Within r2SCAN, Sm3AlC [Pm-3m] is found to have an elastic constant C11 of 152 GPa, an elastic constant C12 of 34.0 GPa and an elastic constant C44 of 53.3 GPa. Within r2SCAN, ZnGa6Sn [P-1, triclinic] is found to have an elastic constant C24 of 9.8 GPa, an elastic constant C25 of -5.3 GPa, an elastic constant C26 of -8.2 GPa, an elastic constant C34 of -3.4 GPa, an elastic constant C35 of 2.4 GPa and an elastic constant C36 of 2.9 GPa. Within r2SCAN, Ir2SnSb [Pmc21, orthorhombic] is found to have an elastic constant C11 of 226 GPa, an elastic constant C12 of 90.0 GPa, an elastic constant C13 of 150 GPa, an elastic constant C22 of 157 GPa, an elastic constant C23 of 148 GPa and an elastic constant C33 of 308 GPa. Within r2SCAN, Ga8Al [P-1, triclinic] is found to have an elastic constant C45 of -5.2 GPa, an elastic constant C46 of -4.6 GPa and an elastic constant C56 of 2.9 GPa. Within r2SCAN, LaTa2O5N [P21] is found to have an elastic constant C11 of 286 GPa, an elastic constant C12 of 139 GPa, an elastic constant C13 of 119 GPa, an elastic constant C22 of 259 GPa, an elastic constant C23 of 82.3 GPa and an elastic constant C33 of 390 GPa. Within r2SCAN, LaY15O24 [C2] is found to have an elastic constant C11 of 234 GPa, an elastic constant C12 of 109 GPa, an elastic constant C13 of 91.2 GPa, an elastic constant C22 of 218 GPa, an elastic constant C23 of 112 GPa and an elastic constant C33 of 237 GPa. Within r2SCAN, Rh5IrPd2 [I4/mmm] is found to have an elastic constant C11 of 404 GPa, an elastic constant C12 of 193 GPa, an elastic constant C13 of 193 GPa, an elastic constant C33 of 368 GPa, an elastic constant C44 of 147 GPa and an elastic constant C66 of 163 GPa. ZrTaC [C2/m, monoclinic] was studied in r2SCAN (remark: elastically unstable), where its elastic constant C44 equals 58.6 GPa, its elastic constant C55 equals 116 GPa, its elastic constant C66 equals 81.8 GPa, its elastic constant C15 equals 23.8 GPa, its elastic constant C25 equals -11.6 GPa and its elastic constant C35 equals -42.7 GPa.